Calculated properties

At the r2SCAN+rVV10 level, a surface Ga atom (bonded to 3 N, and to Cl of the adsorbate; 0.1 Å below the adsorbate-free surface's top heavy atom) beside reacted AlMe2Cl (split into CH3AlCl (on Ga and N) and CH3 (on Ga)) on clean GaN(10-10) (θ = 1.01 nm⁻²) (remark: other products may be lower) shows a Ga-N bond length (min) of 1.83 Å, a longest Ga–N bond of 1.94 Å and a distance from surface Ga to the bonded Cl atom of the adsorbate of 2.47 Å.